{"compound": "reaction RhCp(CO)2* → Rh(CO)2* + (Cp)* on Rh(111) precovered with 5.7 CO per nm²", "system": "in-plane cell area 1.57 nm²", "method": "RPBE//rev-vdW-DF2", "remark": "DFT didn't follow the whole path", "transition-state energy relative to the adsorbed reactant [eV]": 0.93, "Ea,app (from the gas-phase reactant) [eV]": -0.18}
{"compound": "reaction Ru(dmbd)(CO)3* → Ru(CH3C(CH2)C(CH2)CH2)(CO)3* + H* on Ru(10-15) precovered with 5.9 O per nm²", "system": "1.69 nm² cell, dmbd: 2,3-dimethylbutadiene", "method": "rev-vdW-DF2", "remark": "this method missed its lab check on clean surfaces' barriers; the barrier may be too high, as the path starts above the reactants' lowest state; the layer rearranges into a higher form than its reference, and a lower one may exist; the search may have missed a lower arrangement of the layer", "transition-state energy relative to the adsorbed reactant [eV]": 1.14, "Ea,app (from the gas-phase reactant) [eV]": -2.09}
{"compound": "the reaction Si3H8* → SiH3SiH2SiH2* + H* on Ni/Si-terminated NiSi(111) precovered with 1.7 CH2CHCH2 per nm²", "system": "1.16 nm² cell", "method": "optB88-vdW//rev-vdW-DF2", "remark": "the same calculation in rev-vdW-DF2 missed its lab check on clean surfaces' barriers; the saddle has no imaginary mode on a rigid slab; the saddle is mainly another motion than the bond's breaking", "transition-state energy relative to the adsorbed reactant [eV]": 0.16, "reverse activation energy relative to the separately adsorbed products [eV]": 1.36}